Calculated properties

Formula; Symmetry; Case; Theory; Remark; Result
diamond cubic Si; Fd-3m; N on Si's site next to interstitial O, charge +1, Cs symmetry, local vibrational mode: the highest of 3, an asymmetric Si-O-Si stretch; r²SCAN; -; harmonic ¹⁶O → ¹⁸O isotope shift for the defect O atom -49.4 cm⁻¹
the reaction CH3OH* → CH3* + OH* on N-terminated ε-TaN(10-11); -; -; harmonic transition-state theory on RPBE//rev-vdW-DF2; -; "log10 of the forward rate constant in s⁻¹ at 200 °C 2.0; log10 of the forward rate constant in s⁻¹ at 300 °C 4.0; log10 of the forward rate constant in s⁻¹ at 400 °C 5.4; lg(k_rev/s⁻¹) at 300 °C, site-normalised, unit coverages -14.4; log10 of the reactive sticking probability at 300 °C -5.4"
amorphous In-Ga-Zn oxide (In:Ga:Zn = 1:2:1); -; O atom (bonded to 4 Zn at 1.85 to 2.00 Å), defect-free, quenched sample 4; HSE06 on r2SCAN geometries; "such values missed their lab check; a learned potential made the glass"; ¹⁷O quadrupole coupling constant (C_Q) -2.06 MHz
amorphous Ga-Zn oxide (Ga:Zn = 2:1); -; "O atom (bonded to 2 Ga and 1 Zn; to 2 Ga and 2 Zn without the defect; 3.82 Å from the defect) at interstitial H (charge -1; as H on metal; nearest metals Ga at 1.7 Å, Ga at 1.8 Å, Ga at 3.2 Å, Ga at 3.3 Å and Ga at 3.6 Å)"; HSE06 on r2SCAN geometries; "such values missed their lab check; a learned potential made the glass; usually not the lowest form at this charge; includes a lasting rearrangement of the glass"; ¹⁷O quadrupole coupling constant (C_Q) 5.65 MHz
H2O2 adsorbed on bare Ir(111); -; coverage 0.98 per nm², intact; r2SCAN+rVV10; at best metastable, as a reacted form is lower in r2SCAN+rVV10; "surface deformation energy 0.03 eV; adsorbate deformation energy 0.02 eV; interaction energy between the distorted adsorbate and distorted surface -0.84 eV; non-local van der Waals contribution to the adsorption energy -0.23 eV; ΔZPE of adsorption 0.03 eV; highest harmonic wavenumber of the adsorbate 3594 cm⁻¹"
monoclinic HfO2; -; Al-on-Hf substitution, spin magnetic moments of 1 and 0 μB in charge states 0 and -1, respectively; HISS; "the same atoms are lower as another defect; the host also self-traps holes; such values missed their lab check"; vertical photoionisation energy for hole release from charge state 0 3.02 eV
Ir(Me-amd)(CO)2 + NH3 → IrH(Me-amd)(NH2)(CO)2 (oxidative addition, gas phase); -; Me-amd: N,N'-dimethylacetamidinate; ωB97X-D3(BJ); -; "entropy of the singlet transition state relative to the separated reactants at 298 K and 1 bar -153.8 J/(mol K); ZPVE term in the enthalpy barrier for the singlet channel with respect to infinitely separated reactants -5.1 kJ/mol"
amorphous InGaZnO4 generated with a cooling rate of 270 K/ps; -; Ga atom (bonded to 4 O at 1.80 to 1.91 Å), pristine structure from quench run 4; r2SCAN with semicore states; "such values missed their lab check; a learned potential made the glass"; ⁷¹Ga quadrupolar coupling constant C_Q 23.5 MHz
isolated neutral Re–Pb atom pair; -; lowest state found, φ defined by V(r) = (Z_1Z_2e²/4πε_0r)φ(r); scalar-relativistic r2SCAN; not checked against measurements; "screening function at an interatomic distance of 0.45 Å 0.0410; screening function at an interatomic distance of 0.5 Å 0.0316; screening function at an interatomic distance of 0.6 Å 0.0196; screening function at an interatomic distance of 0.7 Å 0.0128; screening function at an interatomic distance of 0.8 Å 0.00852; screening function at an interatomic distance of 0.9 Å 0.00579"
non-crystalline In–Ga–Zn oxide with [In]:[Ga]:[Zn] = 2:3:1; -; "Ga atom (neighbours O at 1.82, 1.84 and 1.94 Å; nearest metal In at 3.14 Å; 1.57 Å from the defect) with the most spin in its sphere at an O vacancy (charge +1; the missing O was bonded to 2 In and 1 Ga; nearest metals Ga at 1.6 Å, In at 2.5 Å, In at 2.6 Å, Zn at 2.9 Å and Ga at 2.9 Å)"; LAK on r2SCAN geometries; "not checked against measurements; a learned potential made the glass; the isotropic part lacks core polarization; this form is never the stable one in HSE06"; "isotropic hyperfine parameter for ⁶⁹Ga 2074 MHz; principal ⁶⁹Ga hyperfine coupling constant of smallest magnitude 2004 MHz; ⁶⁹Ga HFC tensor principal value of intermediate magnitude 2006 MHz; ⁶⁹Ga HFC tensor principal value of greatest magnitude 2213 MHz"
an isolated pair of neutral K and I atoms; -; lowest electronic state found, relative to the separate atoms; scalar-relativistic ωB97M-V; not checked against measurements; "E_int at R = 0.25 Å 10360.8 eV; E_int at R = 0.3 Å 6796.1 eV; E_int at R = 0.35 Å 4585.9 eV; E_int at R = 0.4 Å 3225.7 eV; E_int at R = 0.45 Å 2352.1 eV; E_int at R = 0.5 Å 1768.3 eV"
isolated neutral Cl–Pt atom pair; -; lowest state found, E(AB) − E(A) − E(B); scalar-relativistic CCSD(T); "not checked against measurements; lacks spin-orbit coupling, which matters here"; "E_int at R = 1.6 Å 4.008 eV; E_int at R = 1.8 Å -1.294 eV; E_int at R = 2 Å -3.007 eV"
bond cleavage in MoO(NH2)* yielding Mo(NH2)* and O* on the Mo/N-terminated (001) facet of β-phase Mo2N; -; -; harmonic transition-state theory on optB88-vdW//rev-vdW-DF2; the same calculation in rev-vdW-DF2 missed its lab check on barriers; "log10 of the forward rate constant in s⁻¹ at 200 °C -5.5; log10 of the forward rate constant in s⁻¹ at 300 °C -2.2; log10 of the forward rate constant in s⁻¹ at 400 °C 0.1; lg(k_rev/s⁻¹) at 300 °C, site-normalised, unit coverages 10.5"
B4C; Cm; interstitial F atom; DD-RSH-CAM; -; "nearest-neighbor F-B distance (charge state +1) 1.36 Å; nearest-neighbor F-B distance (charge state -1) 1.34 Å"
the reactant complex of the gas-phase ligand exchange AlF3 + SiH2Cl2 → AlHF2 + SiHCl2F; -; singlet; r2SCAN-D4//ωB97X-D3(BJ); not checked against measurements; relative enthalpy at 298 K (vs. separated reactants) -61.3 kJ/mol
GaMg2Li; Fm-3m; cell and coordinates from the r²SCAN meta-GGA; LAK + Boltzmann transport with a constant mean free path; not checked against measurements; "transverse Lorentz-force magnetoresistance Δρ/ρ (mean over three axes, B × MFP = 100 T nm) 2.5 %; transverse Lorentz-force magnetoresistance Δρ/ρ (mean over three axes, B × MFP = 1000 T nm) 78 %; orbital magnetoresistance with field parallel to current (average of three axes, B times mean free path = 100 T nm) 1.4 %; orbital magnetoresistance with field parallel to current (average of three axes, B times mean free path = 1000 T nm) 29 %"
the reaction Al(C2H5)3Br* → Al(C2H5)2Br* + C2H5* on Al-terminated γ-TiAl(110); -; -; rev-vdW-DF2; "this method missed its lab check; only an estimate, as no saddle converged; further bonds break past the saddle"; forward barrier E_a,fwd, referenced to the adsorbed reactant 0.42 eV
the gas-phase dissociative ionization e⁻ + ZnMe(NHtBu) → Zn(NHtBu) + CH3⁺ + 2 e⁻; -; -; ωB97M-V//ωB97X-D3(BJ); not checked against measurements; thermochemical threshold at 0 K 13.03 eV
isolated neutral Kr–Zr atom pair; -; lowest state found, E(AB) − E(A) − E(B); scalar-relativistic Hartree-Fock; not checked against measurements; "E_int at R = 0.7 Å 713.6 eV; E_int at R = 0.8 Å 452.4 eV; E_int at R = 0.9 Å 299.1 eV; E_int at R = 1 Å 201.9 eV; E_int at R = 1.1 Å 138.8 eV; E_int at R = 1.2 Å 95.56 eV"
CsCl-type RhAl(110) roughened by a compact island of about half a monolayer of its own atoms; -; 100 Å² surface cell; r2SCAN + Boltzmann transport; "this method missed its lab check on pure metals; a wider cell would probably scatter more"; "diffuse scattering fraction 1 - p (0 for specular scattering) 0.512; dρ/d(1/t) per surface in the thick-film limit, averaged over transport directions 14.48 μΩ cm nm; dρ/d(1/t) per surface in the thick-film limit, J ∥ [001] 20.72 μΩ cm nm; dρ/d(1/t) per surface in the thick-film limit, J ∥ [1-10] 8.18 μΩ cm nm"
12.5 cat.% La + 6.25 cat.% Ti co-doped tetragonal HfO2 (P42/nmc) with compensating O vacancies on 3.12% of O sites; -; zero stress, one Hf26La4Ti2O62 special quasirandom structure (SQS); r2SCAN+rVV10; the tetragonal cell is distorted, and is tetragonal only on average; "average dynamical charge of La, Born (transverse) 4.23 e; average dynamical charge of Hf, Born (transverse) 5.21 e; average dynamical charge of Ti, Born (transverse) 5.02 e; average dynamical charge of O, Born (transverse) -2.62 e"
tetragonal (P42/nmc) Hf0.5Zr0.5O2 with La on 6.25% of the cation sites and compensating vacancies on 1.56% of the O sites; -; clamped to the polar phase's (111) plane at -3% biaxial strain, in its own lowest orientation, one quasi-random Hf15Zr15La2O63 cell; r2SCAN+rVV10; the tetragonal cell is distorted, and is tetragonal only on average; "density (ρ) 7.937 g/cm³; effective polar optical phonon frequency 111 cm⁻¹"
AlN; -; Ge-on-N substitution, net charge -1 e; r²SCAN; such values missed their lab check, which had only other elements; "initial-state ΔE_B(Al 2p) w.r.t. perfect crystal (avg. of 3 atoms at r = 2.2 Å from defect center, lower-valued of 2 site types at this r) -1.06 eV; initial-state ΔE_B(Al 2p) w.r.t. perfect crystal (one atom at r = 2.2 Å from defect center, higher-valued of 2 site types at this r) -0.82 eV; Al 2p XPS binding energy shift from the pristine host (initial-state approximation, one atom 2.9 Å away from the defect center) -0.03 eV"
initially unpassivated InP(110) with hydrogen adsorbed to an areal density of 8.2 atoms/nm²; -; removal of one surface atom as PH3(g), 1.47 nm² supercell; HSE06//r2SCAN+rVV10; "not checked against measurements; an upper bound"; minimum removal energy over the sites sampled, any ligands coming from the surface 1.34 eV